[r2SCAN meta-GGA] BiTi₄Hf [C2/m]: Hf-site V_zz = 31.7 ×10²¹ V/m², asymmetry parameter of the electric field gradient at Hf = 0.06, magnitude of C_Q(Hf) = 2580 MHz, highest Hf NQR frequency = 553 MHz, Bi-site V_zz = -7.84 ×10²¹ V/m², asymmetry parameter of the electric field gradient at Bi = 0.20
[r2SCAN meta-GGA] Sr2Pt3AuAl4 [P-4m2]: Sr-site V_zz = 2.10 ×10²¹ V/m², asymmetry parameter of the electric field gradient at Sr = 0.18, magnitude of C_Q(Sr) = 15.5 MHz, highest Sr NQR frequency = 2.58 MHz
[r2SCAN meta-GGA] Be₂Mn [P6₃/mmc]: Mn-site V_zz = -1.36 ×10²¹ V/m², asymmetry parameter of the electric field gradient at Mn = 0.27, magnitude of C_Q(Mn) = 10.9 MHz, highest Mn NQR frequency = 3.21 MHz
[r2SCAN meta-GGA] Fe₁₇Sm₂H₃ [R-3m]: H-site V_zz = 0.44 ×10²¹ V/m², asymmetry parameter of the electric field gradient at H = 0.37, magnitude of C_Q(H) = 0.031 MHz, highest H NQR frequency = 0.026 MHz